Compound & Symmetry & Theory & Remark & Excess enthalpy over a mechanical mixture of Fm3̄m Rb₂KAsF₆ and Fm3̄m Rb₂KAsCl₆ [meV atom⁻¹] \\
\hline
Rb2KAsCl3F3 & Fmm2 & PBEsol+D3(BJ) & doubtful: it includes the strain energy of another functional's geometry & 3.928 \\
tetragonal Rb₂KAsCl₅F & I4mm & DFT (PBEsol) & doubtful: the cell and its end members may not have kept one structure & -5.791 \\